At the r2SCAN+rVV10 level, famatinite-type Cu3AsSe4 (remark: 73% if the elements aren't told apart) shows a share of the equilibrium shape on its main form of face of 58 %.
According to r²SCAN, tetragonal Fe7Al (space group I4/mmm, tetragonal) (remark: 29% if the elements aren't told apart) has a share of the equilibrium shape on its main form of face of 18 %.
At the r²SCAN level, orthorhombic ZrMnAl (space group Amm2, orthorhombic) (remark: 35% if the elements aren't told apart) shows a share of the equilibrium shape on its main form of face of 21 %.
According to r2SCAN+rVV10, monoclinic Mg2Ag5Cd (space group C2/m, monoclinic) (remark: 55% if the elements aren't told apart) has a share of the equilibrium shape on its main form of face of 29 %.
At the r2SCAN+rVV10 level, tetragonal Fe4Co5 (space group I4/mmm, tetragonal) (remark: 58% if the elements aren't told apart) shows a share of the equilibrium shape on its main form of face of 31 %.
According to r2SCAN+rVV10, rhombohedral Li6AuSn (space group R-3m, rhombohedral) (remark: 68% if the elements aren't told apart) has a share of the equilibrium shape on its main form of face of 55 %.
At the GGA-PBEsol level, tetragonal Sc5Bi4Te (space group I4/m, tetragonal) (remark: 100% if the elements aren't told apart) shows a share of the equilibrium shape on its main form of face of 67 %.
At the r²SCAN level, tetragonal Ti3Ru4Si (space group P4/mmm, tetragonal) (remark: 54% if the elements aren't told apart) shows a share of the equilibrium shape on its main form of face of 31.7 %.
According to r²SCAN, monoclinic Ni7Rh3 (space group C2/m, monoclinic) (remark: 75% if the elements aren't told apart) has a share of the equilibrium shape on its main form of face of 39 %.
At the r2SCAN+rVV10 level, triclinic CoNi7Si8 (space group P-1, triclinic) (remark: 24% if the elements aren't told apart) shows a share of the equilibrium shape on its main form of face of 10 %.
At the r²SCAN level, orthorhombic ScNb3C4 (space group Cmmm, orthorhombic) (remark: 100% if the elements aren't told apart) shows a share of the equilibrium shape on its main form of face of 67 %.
At the r²SCAN level, tetragonal Nb7Re (space group I4/mmm, tetragonal) (remark: 65% if the elements aren't told apart) shows a share of the equilibrium shape on its main form of face of 42 %.